First-principles data

- Sr₂MgPd₄Ga₃ (space group #115): r2SCAN CIELAB lightness 86, redness (a*) -2, b* coordinate in CIELAB colour space 13, C* (CIELAB color) 13
- CrSn₂ (space group #70): r2SCAN CIELAB lightness 83, redness (a*) 0.00, b* coordinate in CIELAB colour space 0.00, C* (CIELAB color) 0.00
- Sc₄Pt₅Zn (space group #123): r2SCAN CIELAB lightness 76, redness (a*) 2, b* coordinate in CIELAB colour space 22, C* (CIELAB color) 22
- Y₈Si₃SeS₄ (space group #166): r2SCAN CIELAB lightness 64, redness (a*) 1, b* coordinate in CIELAB colour space 3, C* (CIELAB color) 3
- La₂MgCoTe (space group #123): r²SCAN+rVV10 CIELAB lightness 66, redness (a*) 3, b* coordinate in CIELAB colour space -7, C* (CIELAB color) 8
- CaPd₃S₄ (space group #223): r2SCAN CIELAB lightness 71, redness (a*) 4, b* coordinate in CIELAB colour space 1, C* (CIELAB color) 4
- Mg₂GaAs (space group #166): r2SCAN CIELAB lightness 66, redness (a*) 1, b* coordinate in CIELAB colour space -8, C* (CIELAB color) 8
- Sr₂Mg₄AgAu₃ (space group #115): r2SCAN CIELAB lightness 90, redness (a*) 0.00, b* coordinate in CIELAB colour space 0.00, C* (CIELAB color) 0.00